clean (0001) surface of titanium, surface Ti atom (bonded to 9 Ti, and to 2 Cl of the adsorbate; 0.1 Å above the adsorbate-free surface's top heavy atom; one of 2 alike) beside the adsorbed product of the step MoCl5 → MoCl4* + Cl*, surface coverage 0.84 nm⁻²; r2SCAN+rVV10 (remark: the product may have lower forms); shortest Ti–Ti bond: 2.83 Å; largest bond length d(Ti–Ti): 3.00 Å; minimum substrate–adsorbate bond length d(Ti–Cl): 2.49 Å; longest Ti–Cl(ads) bond length: 2.53 Å